Computed values

vdW-DF3-opt2 gives cubic MoNbV4 (#216) a V/N of 14.5 Å^3/atom.
r2SCAN gives monoclinic RbKN2F (#12) a formation energy of -1.24 eV atom⁻¹.